DFT-r2SCAN predicts that Li₄Au₂CdAl (P-4m2, tetragonal) has a 5d orbital population per Au atom (occupied states) of 9.7, an occupied Au 5d band center relative to the Fermi level of -4.93 eV, a 4d orbital population per Cd atom (occupied states) of 10, an occupied Cd 4d band center relative to the Fermi level of -9.09 eV, a 3p orbital population per Al atom (occupied states) of 2.9 and an occupied Al 3p band center relative to the Fermi level of -2.67 eV.

DFT-r2SCAN predicts that Sc₂ZrF₁₁ (Ibam, orthorhombic) has a 3d orbital population per Sc atom (occupied states) of 1.0, a mean energy of the filled scandium 3d states measured from the valence band edge of -2.73 eV, a 4d orbital population per Zr atom (occupied states) of 1.4, a mean energy of the filled zirconium 4d states measured from the valence band edge of -3.14 eV, a 2p orbital population per F atom (occupied states) of 5.5 and a mean energy of the filled fluorine 2p states measured from the valence band edge of -1.87 eV.

r²SCAN+rVV10 gives AsTe₅ (Cmmm, orthorhombic) a 5p orbital population per Te atom (occupied states) of 4.0 and an occupied Te 5p band center relative to the Fermi level of -3.17 eV.

DFT-r2SCAN predicts that TaRuAs (Pnma) has a 4p orbital population per As atom (occupied states) of 3.5 and an occupied As 4p band center relative to the Fermi level of -5.73 eV.